Calculated properties

AlGa₄P₄Sb (Cm, no. 8), Si substitutional on Ga (site 4 of 4), 1 out of 12 / r2SCAN meta-GGA / a-axis lattice constant 13.03 Å / b 3.972 Å / lattice parameter c 9.637 Å / average distance from the dopant site to its 4 nearest neighbors 2.303 Å / volumetric strain based on volume per atom -0.803 %